Q³ α-cristobalite SiO₂(101) surface (4.9 SiOH nm⁻²), band of the O-H stretch of weakly hydrogen-bonded OH bonded to Hf and Si (one mode per cell) at the reacting site after the step O-HfI3* + NH3 → O-HfI2(NH2)* + HI (earlier: HfI4 binds at O-H and loses I as HI), cell area 1.6 nm² by rev-vdW-DF2 (remark: not checked against measurements; the product may have lower forms) → IR intensity per cell with the field normal to the surface 19 km/mol